According to DFT-LDA, rhombohedral germanium [#166] (remark: doubtful) has a density of states within about 0.4 eV of the Fermi level of 0.554 states/eV per atom.
At the AM05 level, tetragonal Y4Co2Pt2BC [#139] shows a density of states within about 0.4 eV of the Fermi level of 0.613 states/eV per atom.